Calculations on a gain peak (mostly the Mo-O stretch of O bonded to Mo) in the infrared difference spectrum (after less before, reacting groups only, field normal to the surface, 20 cm-1 line width) of the step MoO2Cl2 → MoO2Cl* + Cl* on clean silicon (100) surface with p(2×2) dimer buckling (simulation cell of 1.2 nm²) with r2SCAN+rVV10 (remark: not checked against measurements; this method's intensities are noisy on Si and Ge, and weak ones by twofold or more; the product may have lower forms) yield an infrared intensity gained (per cell, as that of one line of the same height) of 77 km/mol.